## Ti2GaBiS6 (space group No. 11)
r2SCAN results
states at the Fermi level per eV per atom of its element (Bi 6s): 0.005
states at the Fermi level per eV per atom of its element (Bi 6p): 0.041
states at the Fermi level per eV per atom of its element (Ga 4s): 0.006
states at the Fermi level per eV per atom of its element (Ga 4p): 0.008
states at the Fermi level per eV per atom of its element (Ti 3d): 0.57
states at the Fermi level per eV per atom of its element (S 3p): 0.030

## Ir2MgSc (space group No. 123)
r2SCAN results
states at the Fermi level per eV per atom of its element (Sc 3d): 0.25
states at the Fermi level per eV per atom of its element (Ir 5d): 0.29

## Pd3Ni3Sc2 (space group No. 47)
r2SCAN results
states at the Fermi level per eV per atom of its element (Sc 3d): 0.31
states at the Fermi level per eV per atom of its element (Ni 3d): 1.20
states at the Fermi level per eV per atom of its element (Pd 4d): 0.36

## Au5SrGe2 (space group No. 71)
r2SCAN results
states at the Fermi level per eV per atom of its element (Sr 4d): 0.29
states at the Fermi level per eV per atom of its element (Au 5d): 0.085
states at the Fermi level per eV per atom of its element (Ge 4s): 0.062
states at the Fermi level per eV per atom of its element (Ge 4p): 0.41

## Sn4AgIr3Sr2 (space group No. 115)
r2SCAN results
states at the Fermi level per eV per atom of its element (Sr 4d): 0.52
states at the Fermi level per eV per atom of its element (Ir 5d): 0.71
states at the Fermi level per eV per atom of its element (Ag 4d): 0.072
states at the Fermi level per eV per atom of its element (Sn 5s): 0.050
states at the Fermi level per eV per atom of its element (Sn 5p): 0.48

## RhFeScSi2 (space group No. 119)
r2SCAN results
states at the Fermi level per eV per atom of its element (Sc 3d): 0.49
states at the Fermi level per eV per atom of its element (Fe 3d): 0.96
states at the Fermi level per eV per atom of its element (Rh 4d): 0.22
states at the Fermi level per eV per atom of its element (Si 3p): 0.12

## BiSnCa2 (space group No. 123)
r2SCAN+rVV10 results
states at the Fermi level per eV per atom of its element (Ca 3d): 0.20
states at the Fermi level per eV per atom of its element (Sn 5s): 0.035
states at the Fermi level per eV per atom of its element (Sn 5p): 0.66
states at the Fermi level per eV per atom of its element (Bi 6s): 0.032
states at the Fermi level per eV per atom of its element (Bi 6p): 0.29

## SnNiYb (space group No. 62)
r2SCAN results
states at the Fermi level per eV per atom of its element (Yb 5d): 0.44
states at the Fermi level per eV per atom of its element (Yb 4f): 1.35
states at the Fermi level per eV per atom of its element (Ni 3d): 0.52
states at the Fermi level per eV per atom of its element (Sn 5s): 0.031
states at the Fermi level per eV per atom of its element (Sn 5p): 0.53

## PtRuSc2 (space group No. 123)
r2SCAN results
states at the Fermi level per eV per atom of its element (Sc 3d): 0.25
states at the Fermi level per eV per atom of its element (Ru 4d): 0.10
states at the Fermi level per eV per atom of its element (Pt 5d): 0.11

## ZrTi3Ru2 (space group P4/mmm)
r2SCAN results
states at the Fermi level per eV per atom of its element (Zr 4d): 0.83
states at the Fermi level per eV per atom of its element (Ti 3d): 0.67
states at the Fermi level per eV per atom of its element (Ru 4d): 0.17

## Y2Ru2B2C (space group C2/m)
r2SCAN results
states at the Fermi level per eV per atom of its element (Y 4d): 0.47
states at the Fermi level per eV per atom of its element (Ru 4d): 0.44
states at the Fermi level per eV per atom of its element (B 2p): 0.16
states at the Fermi level per eV per atom of its element (C 2p): 0.14

## Pd2ScLa2 (space group No. 127)
r2SCAN results
states at the Fermi level per eV per atom of its element (La 5d): 1.35
states at the Fermi level per eV per atom of its element (La 4f): 0.14
states at the Fermi level per eV per atom of its element (Sc 3d): 1.55
states at the Fermi level per eV per atom of its element (Pd 4d): 0.13

## MgInSi (space group P21/m)
r2SCAN results
states at the Fermi level per eV per atom of its element (In 5s): 0.091
states at the Fermi level per eV per atom of its element (In 5p): 0.35
states at the Fermi level per eV per atom of its element (Si 3p): 0.14

## Sc4YS4 (space group No. 12)
r2SCAN results
states at the Fermi level per eV per atom of its element (Y 4d): 0.46
states at the Fermi level per eV per atom of its element (Sc 3d): 0.97
states at the Fermi level per eV per atom of its element (S 3p): 0.059

## Cu3Ag (space group C2/c)
r2SCAN results
states at the Fermi level per eV per atom of its element (Cu 3d): 0.088
states at the Fermi level per eV per atom of its element (Ag 4d): 0.048

## FePuC2 (space group No. 129)
r2SCAN results
states at the Fermi level per eV per atom of its element (Pu 6d): 0.22
states at the Fermi level per eV per atom of its element (Pu 5f): 1.02
states at the Fermi level per eV per atom of its element (Fe 3d): 0.38
states at the Fermi level per eV per atom of its element (C 2p): 0.072

## Ir3CoLa2As4 (space group No. 115)
r2SCAN results
states at the Fermi level per eV per atom of its element (La 5d): 0.51
states at the Fermi level per eV per atom of its element (La 4f): 0.090
states at the Fermi level per eV per atom of its element (Co 3d): 0.61
states at the Fermi level per eV per atom of its element (Ir 5d): 0.39
states at the Fermi level per eV per atom of its element (As 4s): 0.041
states at the Fermi level per eV per atom of its element (As 4p): 0.23

## SnRhHo (space group No. 189)
r2SCAN results
states at the Fermi level per eV per atom of its element (Ho 5d): 0.50
states at the Fermi level per eV per atom of its element (Rh 4d): 0.48
states at the Fermi level per eV per atom of its element (Sn 5s): 0.015
states at the Fermi level per eV per atom of its element (Sn 5p): 0.52

## TcScCa2O6 (space group No. 14)
r2SCAN results
states at the Fermi level per eV per atom of its element (Ca 3d): 0.023
states at the Fermi level per eV per atom of its element (Sc 3d): 0.017
states at the Fermi level per eV per atom of its element (Tc 4d): 0.92
states at the Fermi level per eV per atom of its element (O 2p): 0.12

## Cu5Co2La5 (space group No. 12)
r2SCAN results
states at the Fermi level per eV per atom of its element (La 5d): 1.07
states at the Fermi level per eV per atom of its element (La 4f): 0.099
states at the Fermi level per eV per atom of its element (Co 3d): 0.74
states at the Fermi level per eV per atom of its element (Cu 3d): 0.10

## BaCoRhAs2 (space group I-4m2)
r2SCAN results
states at the Fermi level per eV per atom of its element (Ba 5d): 0.48
states at the Fermi level per eV per atom of its element (Co 3d): 0.65
states at the Fermi level per eV per atom of its element (Rh 4d): 0.51
states at the Fermi level per eV per atom of its element (As 4s): 0.022
states at the Fermi level per eV per atom of its element (As 4p): 0.35

## CaIn5Ga (space group P4/mmm)
r2SCAN results
states at the Fermi level per eV per atom of its element (Ca 3d): 0.29
states at the Fermi level per eV per atom of its element (In 5s): 0.11
states at the Fermi level per eV per atom of its element (In 5p): 0.33
states at the Fermi level per eV per atom of its element (Ga 4s): 0.061
states at the Fermi level per eV per atom of its element (Ga 4p): 0.15

## PtTmGe (space group No. 62)
r2SCAN results
states at the Fermi level per eV per atom of its element (Tm 5d): 0.44
states at the Fermi level per eV per atom of its element (Pt 5d): 0.21
states at the Fermi level per eV per atom of its element (Ge 4s): 0.023
states at the Fermi level per eV per atom of its element (Ge 4p): 0.33

## Ga3Y5 (space group No. 193)
r2SCAN results
states at the Fermi level per eV per atom of its element (Y 4d): 0.82
states at the Fermi level per eV per atom of its element (Ga 4s): 0.016
states at the Fermi level per eV per atom of its element (Ga 4p): 0.90